DFT results

AgCu2SbSe4 (space group I-42m, no. 121), (112) surface by DFT-r2SCAN -> γ_surf 0.31 J m-2
Ba2SrUO6 (space group P21/c, no. 14) by DFT-r2SCAN -> lattice contribution to the thermal conductivity at room temperature, maximized over direction (Boltzmann equation, r2SCAN functional) 1.86 W/(m·K)